Simulation summary

compound, symmetry, system, functional, remark, result
Al6P5As, "P3m1, No. 156", "biaxial ε_∥ = +2%, (0001) plane", DFT (PBEsol), without LO-TO splitting, highest zone-center phonon frequency 462 cm-1
GaAl2N3, "Cmc21, No. 36", "under biaxial strain of -2.4% in the (001) plane, other dimensions fixed", DFT (PBEsol), -, "energy relative to the unstrained cell 20.38 meV/atom; mean in-plane stress, positive in tension -13.28 GPa"